Compound; Symmetry; Case; Functional; Mean outward shift of the defect site's first shell of neighbours [Å]; Largest shift of a host atom [Å]
orthorhombic WTi₂IrO₈; Cmm2, no. 35; point defect V(Ti)⁰ (site 2 of 2), simulation box of 24 atoms; r2SCAN; 0.168; 0.249
orthorhombic Co₁₃Ni₃; Amm2, no. 38; point defect V(Ni)⁰ (next to 9 Co and 3 Ni), simulation box of 32 atoms; r2SCAN; -0.033; 0.074
trigonal ordered WVS₃.₅Se₀.₅; P3m1, no. 156; neutral vanadium-on-W antisite defect (site 2 of 2), simulation box of 36 atoms; r2SCAN+D3(BJ); -0.053; 0.058
monoclinic LaLuNb₂O₈; P2, no. 3; point defect V(Nb)⁰ (6-fold site), simulation box of 24 atoms; r2SCAN; 0.170; 0.322
LaRuIn5; P4/mmm; neutral La vacancy, 28-atom cell; r2SCAN; -0.120; 0.146
tetragonal HfTiMoPd; P4mm, no. 99; point defect Hf(Pd)⁰, simulation box of 32 atoms; r2SCAN; 0.019; 0.116
V2W3CN4; P3m1; neutral N vacancy (site 3 of 4), 40-atom cell; r2SCAN; -0.034; 0.037
orthorhombic ScIn₂S₄; Imma, no. 74; point defect Sc(In)⁰ (4-fold site), simulation box of 28 atoms; r2SCAN; -0.075; 0.084
Rh3Pt; P63/mmc; neutral Pt vacancy, 24-atom cell; r2SCAN; -0.066; 0.069
Zr3NbAl12; P4mm; neutral Zr-on-Al antisite (site 1 of 8), 64-atom cell; r2SCAN; 0.040; 0.090
monoclinic Sc₄AuSe₃; P2/c, no. 13; point defect Se(Sc)⁰ (next to 1 Au and 5 Se), simulation box of 32 atoms; r2SCAN; 0.221; 1.065
monoclinic Y₂Pt₂In₃; C2/m, no. 12; point defect In(Pt)⁰, simulation box of 28 atoms; r2SCAN; 0.087; 0.175
tetragonal ordered CsCl₀.₇₅Br₀.₂₅; I4/mmm, no. 139; point defect V(Cl)⁰ (site 1 of 2), simulation box of 32 atoms; PBEsol; 0.041; 0.056
CsLaTe2; P63/mmc; neutral Te vacancy, 32-atom cell; r2SCAN; 0.088; 0.089
Cs3NaMo2O8; P-3m1; neutral O vacancy (2-fold site), 28-atom cell; r2SCAN; 0.151; 0.151
ZrTi3C3N; R3m; neutral C vacancy (site 1 of 3), 32-atom cell; r2SCAN; 0.090; 0.106
cubic Lu₂Ir₂O₇; Fd3̄m, no. 227; point defect Lu(Ir)⁰, simulation box of 44 atoms; r2SCAN; 0.163; 0.200
MgRh2Ga4; P42/mnm; neutral Ga vacancy, 28-atom cell; r2SCAN; 0.076; 0.229
cubic Cu₆InO₈Cl; Fm3̄m, no. 225; point defect V(Cu)⁰, simulation box of 32 atoms; r2SCAN; 0.182; 0.249
triclinic Mg₈Rh₂Au; P1̄, no. 2; point defect V(Mg)⁰ (next to 1 Au, 6 Mg and 3 Rh), simulation box of 33 atoms; r2SCAN; -0.235; 2.315
tetragonal Ag₅Cu₂; I4/mmm, no. 139; point defect V(Ag)⁰ (site 3 of 3), simulation box of 35 atoms; r2SCAN; -0.035; 0.039
tetragonal ZrNbRu₂; P4/mmm, no. 123; point defect Nb(Ru)⁰, simulation box of 32 atoms; r2SCAN; 0.015; 0.051
Ba2Ag4SnGe3; P-4m2; neutral Ge vacancy (5-fold site), 30-atom cell; r2SCAN; 0.296; 0.327
trigonal Mg₃HgZn₂Te₆; P3m1, no. 156; point defect V(Te)⁰ (site 3 of 6), simulation box of 36 atoms; r2SCAN; -0.478; 0.854